4H-SiC, C–vacancy defect pair (C_Si–V_Si), on the hexagonal site of Si and the quasi-cubic site of Si, net spin 3 μB at charge -1 and 2 μB at charge -2 by DFT-r2SCAN (remark: the spin is unsure; such energies were too low in their lab check) → vertical emission energy if radiative (electron capture at charge -1) 0.33 eV, vertical photoionization energy (electron release from charge -2) 0.88 eV, vertical emission energy if radiative (hole capture at charge -2) 1.73 eV, vertical photoionization energy (hole release from charge -1) 2.27 eV